Simulation summary

Q: What does r2SCAN+rVV10 give for Zn5Sb2Br4 (P321)?
A: The magnetization M is 0.00 Bohr magnetons per atom.

Q: What does r2SCAN give for Ac₂NaCsO₄ (P3m1)?
A: The magnetization M is 0.00 Bohr magnetons per atom.

Task: estimate the r2SCAN+rVV10 result for VO₄Cl (P1).
Answer: magnetization M 0.00 Bohr magnetons per atom

Task: estimate the HSE06 result for α-NaFeO2-type BiKS₂.
Answer: magnetization M 0.00 Bohr magnetons per atom